Calculated properties

LDA predicts that a free-standing 2D crystal of ZrSnSe4 has a work function of 6.02 eV.
PBEsol predicts that the (0001) surface of Mn3Ir (P63/mmc) (8.0 Å film) (remark: doubtful) has a work function of 5.13 eV.
r²SCAN predicts that a (11-20)-oriented surface of trigonal NiCo2Si6 (P-3m1) (5.6 Å thick) has a work function of 4.92 eV.
PBEsol predicts that Cd substituting for Ga in α-Ga2O3 (R-3c) (12.5% Cd) has a lattice constant a of 5.077 Å, a lattice constant c of 13.66 Å, a mean distance from the doped site to its 6 nearest neighbours of 2.224 Å and a change in volume per atom of 4.414 %.
PBEsol predicts that rhombohedral ordered Ge0.1Si0.9 (R3m) has a calculated widest gap near the Fermi level of 0.416 eV and a calculated gap between filled and empty levels of 0.416 eV.
PBEsol gives a (010)-oriented surface of monoclinic ordered Sn0.5Ge0.5S (Cm) (7.8 Å thick) an ionization potential of 4.67 eV.
PBE+D3 predicts that the (11-20) surface of InBPSb (P3m1) (7.9 Å film) has an ionization potential of 4.72 eV.
PBE predicts that W substituting for Fe in hcp Fe (P63/mmc) (4.17% W) (remark: doubtful) has a density of states within about 0.4 eV of the Fermi level of 1.375 states/eV per atom.
PBEsol predicts that 2H-SiC (at a (0001) biaxial strain of -0.5%) has a lattice constant a of 3.062 Å and a lattice constant c of 5.056 Å. In the lab, unstrained SiC (wurtzite, P63mc) shows a = 3.076, c = 5.048 Å (298 K).
PBE gives a (11-20)-oriented surface of rhombohedral Hf2Zr2N3 (R3m) (6.4 Å thick) a density of states within about 0.2 eV of the Fermi level of 0.632 states/eV per atom.
PBE+D3(BJ) gives lead substituting for indium (site 3 of 3) in trigonal ordered In0.75Ga0.25S (P3m1) (1 out of 12) a substitution energy of 1.49 eV.
r²SCAN gives half-Heusler ScPtBi a highest zone-centre vibration of the computed cell of 226.7 cm⁻¹.